Simulation summary

transition-state theory on rev-vdW-DF2//r²SCAN+rVV10 predicts that the reaction O-H* + HfCp2Cl2 → O-Hf(C5H5)Cl2* + CpH (HfCp2Cl2 = dichlorobis(cyclopentadienyl)hafnium) on amorphous Al2O3 with 7.2 OH per nm² (1.11 nm² cell, gas at 10 Pa) (remark: this method missed its lab check on sticking probabilities; one patch of a glass that a learned potential made; the slab has a lower form; with estimated vibrations) has a log₁₀ of the net reaction rate per surface site (s⁻¹) at 150 °C, side reactions ignored of 1.4, a log₁₀ of the net reaction rate per surface site (s⁻¹) at 250 °C, side reactions ignored of 0.7, a log₁₀ of the net reaction rate per surface site (s⁻¹) at 350 °C, side reactions ignored of 0.2 and a log₁₀ of the net reaction rate per surface site (s⁻¹) at 450 °C, side reactions ignored of -0.1. transition-state theory on optB88-vdW//r²SCAN+rVV10 gives the reaction HfCp2Cl2 → Hf(C5H5)2Cl* + Cl* (HfCp2Cl2 = dichlorobis(cyclopentadienyl)hafnium) at a full inhibitor layer of butanethiol (bound by BuSH → C4H9S* + ½ H2; 5.7 per nm²), less one molecule per cell, on bare Ru(0001) slab (1.57 nm² cell, gas at 10 Pa) (remark: not checked against measurements; a product has no bond to the surface, and might desorb; its electronic state is in doubt; the product can fall back, so it assumes a further step that takes 1 s; with estimated vibrations) a log₁₀ of the net reaction rate per surface site (s⁻¹) at 150 °C, side reactions ignored of -21.1, a log₁₀ of the net reaction rate per surface site (s⁻¹) at 250 °C, side reactions ignored of -17.6 and a log₁₀ of the net reaction rate per surface site (s⁻¹) at 350 °C, side reactions ignored of -16.5. transition-state theory on optB88-vdW//r²SCAN+rVV10 gives the reaction PhCOOH → C7H5O2* + H* (by O-H scission, opening one of the surface's Si-O bonds; PhCOOH = benzoic acid) on methylated a-SiO2 (SiOCH model) with 2.8 Si-CH3 and 1.4 OH per nm² (1.45 nm² cell, gas at 10 Pa) (remark: r2SCAN+rVV10 missed its lab check on sticking probabilities; one patch of a glass that a learned potential made; the product can fall back, so it assumes a further step that takes 1 s; the slab may have a lower form; with estimated vibrations) a log₁₀ of the net reaction rate per surface site (s⁻¹) at 150 °C, side reactions ignored of -13.0, a log₁₀ of the net reaction rate per surface site (s⁻¹) at 250 °C, side reactions ignored of -13.3, a log₁₀ of the net reaction rate per surface site (s⁻¹) at 350 °C, side reactions ignored of -13.5 and a log₁₀ of the net reaction rate per surface site (s⁻¹) at 450 °C, side reactions ignored of -13.7. transition-state theory on r²SCAN+rVV10 gives the reaction O-H* + HfCp2Me2 → O-Hf(C5H5)Me2* + CpH (HfCp2Me2 = bis(cyclopentadienyl)dimethylhafnium) at a full inhibitor layer of trimethoxy(propyl)silane (bound by Si(nPr)(OMe)3 + H* → SiC5H13O2* + CH4O; 2.5 per nm²) on amorphous HfO2 with 6.7 OH per nm² (1.19 nm² cell, gas at 10 Pa) (remark: not checked against measurements; from a constrained structure, not a true saddle; one patch of a glass that a learned potential made; other bonds change too; the final products' energy is unknown; with estimated vibrations) a log₁₀ of the net reaction rate per surface site (s⁻¹) at 150 °C, side reactions ignored of -41.1, a log₁₀ of the net reaction rate per surface site (s⁻¹) at 250 °C, side reactions ignored of -33.8 and a log₁₀ of the net reaction rate per surface site (s⁻¹) at 350 °C, side reactions ignored of -28.8. transition-state theory on rev-vdW-DF2//r²SCAN+rVV10 gives the reaction N-H* + Mo(NtBu)2(NMe2)2 → N-Mo(NtBu)2(NMe2)* + HNMe2 (Mo(NtBu)2(NMe2)2 = bis(tert-butylimido)bis(dimethylamido)molybdenum) at a full inhibitor layer of acetic acid (bound by AcOH + NH2* → C2H3O2* + NH3; 4.3 per nm²), less one molecule per cell, on amorphous Si3N4 with 4.3 NH2 and 4.3 NH per nm² (1.16 nm² cell, gas at 10 Pa) (remark: not checked against measurements; an unconfirmed saddle; its edge-sharing tetrahedra may be unusually reactive; one patch of a glass that a learned potential made; the separated products may be too high; the slab has a lower form; with estimated vibrations) a log₁₀ of the net reaction rate per surface site (s⁻¹) at 150 °C, side reactions ignored of -18.3, a log₁₀ of the net reaction rate per surface site (s⁻¹) at 250 °C, side reactions ignored of -16.1 and a log₁₀ of the net reaction rate per surface site (s⁻¹) at 350 °C, side reactions ignored of -14.5. transition-state theory on rev-vdW-DF2//r²SCAN+rVV10 gives the reaction aniline → NHPh* + H* (by N-H scission) on bare Cu(111) slab (0.88 nm² cell, gas at 10 Pa) (remark: this method missed its lab check on sticking probabilities; assumes that the H is carried off) a log₁₀ of the net reaction rate per surface site (s⁻¹) at 150 °C, side reactions ignored of -4.9, a log₁₀ of the net reaction rate per surface site (s⁻¹) at 250 °C, side reactions ignored of -4.1, a log₁₀ of the net reaction rate per surface site (s⁻¹) at 350 °C, side reactions ignored of -3.5 and a log₁₀ of the net reaction rate per surface site (s⁻¹) at 450 °C, side reactions ignored of -3.0. transition-state theory on rev-vdW-DF2//r²SCAN+rVV10 gives the reaction aniline → NHPh* + H* (by N-H scission) on (0001) surface of wurtzite CoO bearing 5.7 bridging OH groups per square nanometre, representing cobalt native oxide (1.40 nm² cell, gas at 10 Pa) (remark: this method missed its lab check on sticking probabilities; a lower path may exist; includes a rearrangement of the surface; the product can fall back, so it assumes a further step that takes 1 s; this method nearly closes the oxide's gap; with estimated vibrations) a log₁₀ of the net reaction rate per surface site (s⁻¹) at 150 °C, side reactions ignored of -5.4, a log₁₀ of the net reaction rate per surface site (s⁻¹) at 250 °C, side reactions ignored of -5.3, a log₁₀ of the net reaction rate per surface site (s⁻¹) at 350 °C, side reactions ignored of -6.7 and a log₁₀ of the net reaction rate per surface site (s⁻¹) at 450 °C, side reactions ignored of -7.7. transition-state theory on rev-vdW-DF2//r²SCAN+rVV10 predicts that the reaction O-H* + Ru(EtCp)(NC4H4) → O-Ru(EtCp)* + pyrrole (Ru(EtCp)(NC4H4) = (ethylcyclopentadienyl)(pyrrolyl)ruthenium) on a-Ta2O5 (4.7 OH/nm²) (1.27 nm² cell, gas at 10 Pa) (remark: this method missed its lab check on sticking probabilities; a lower path may exist; one patch of a glass that a learned potential made; the slab has a lower form) has a log₁₀ of the net reaction rate per surface site (s⁻¹) at 150 °C, side reactions ignored of -3.1, a log₁₀ of the net reaction rate per surface site (s⁻¹) at 250 °C, side reactions ignored of 0.8, a log₁₀ of the net reaction rate per surface site (s⁻¹) at 350 °C, side reactions ignored of 2.0 and a log₁₀ of the net reaction rate per surface site (s⁻¹) at 450 °C, side reactions ignored of 1.8. transition-state theory on rev-vdW-DF2//r²SCAN+rVV10 predicts that the reaction Mo(PhEt)2 → C16H19Mo* + H* (by C-H scission; Mo(PhEt)2 = bis(ethylbenzene)molybdenum) at a full inhibitor layer of acetylacetone (enol) (bound by Hacac → C5H7O2* + ½ H2; 3.3 per nm²), less one molecule per cell, on bare Mo(110) slab (1.54 nm² cell, gas at 10 Pa) (remark: not checked against measurements; assumes that the H is carried off; with estimated vibrations) has a log₁₀ of the net reaction rate per surface site (s⁻¹) at 150 °C, side reactions ignored of -0.9, a log₁₀ of the net reaction rate per surface site (s⁻¹) at 250 °C, side reactions ignored of -1.2 and a log₁₀ of the net reaction rate per surface site (s⁻¹) at 350 °C, side reactions ignored of -1.3. transition-state theory on r²SCAN+rVV10 predicts that the reaction [C5H7O2]* + Ru(tmm)(CO)3 → [C5H7O2]Ru(tmm)(CO)2* + CO (Ru(tmm)(CO)3 = tricarbonyl(trimethylenemethane)ruthenium) at a full inhibitor layer of acetylacetone (enol) (bound by Hacac → C5H7O2* + ½ H2; 3.4 per nm²), less one molecule per cell, on bare TiN(100) (1.78 nm² cell, gas at 10 Pa) (remark: not checked against measurements; a structure isn't fully relaxed; from a constrained structure, not a true saddle; its electronic state is in doubt; the final products' energy is unknown; with estimated vibrations) has a log₁₀ of the net reaction rate per surface site (s⁻¹) at 150 °C, side reactions ignored of -25.8, a log₁₀ of the net reaction rate per surface site (s⁻¹) at 250 °C, side reactions ignored of -21.4 and a log₁₀ of the net reaction rate per surface site (s⁻¹) at 350 °C, side reactions ignored of -18.3. transition-state theory on r²SCAN+rVV10 gives the reaction HfCp(NMe2)3 → C11H22HfN3* + H* (by C-H scission; HfCp(NMe2)3 = (cyclopentadienyl)tris(dimethylamido)hafnium) at a full inhibitor layer of bis(dimethylamino)dimethylsilane (bound by SiMe2(NMe2)2 → SiC4H12N* + C2H6N*; 1.3 per nm²) on bare W(110) slab (1.48 nm² cell, gas at 10 Pa) (remark: not checked against measurements; assumes that the H is carried off; the inhibitors move aside, over an unknown barrier; with estimated vibrations) a log₁₀ of the net reaction rate per surface site (s⁻¹) at 150 °C, side reactions ignored of -14.0, a log₁₀ of the net reaction rate per surface site (s⁻¹) at 250 °C, side reactions ignored of -12.7 and a log₁₀ of the net reaction rate per surface site (s⁻¹) at 350 °C, side reactions ignored of -11.7.